First-principles data

| formula | symmetry | functional | magnetic moment [Bohr magnetons per atom] |
|---|---|---|---|
| ZrTlS$_2$ | No. 194 | DFT (r2SCAN) | 0.00 |
| Mo$_2$NH | No. 141 | DFT (r2SCAN) | 0.00 |